First-principles data

Calculations on Bi2SiN2O2 [P-3m1] (on the lattice of Bi2CN2O2) with GW (G0W0@r2SCAN) yield a calculated electronic band gap of 1.23 eV.
With DFT-HSE06, we obtain for Cs2NaScCl6 [P4/mmm] (P4/mmm order with 33% unlike pairs) a calculated electronic band gap of 3.05 eV.